According to PBEsol+SOC, Fe6SiGe2 (space group P-62m) has a total magnetic moment per atom of 1.32 μB/atom.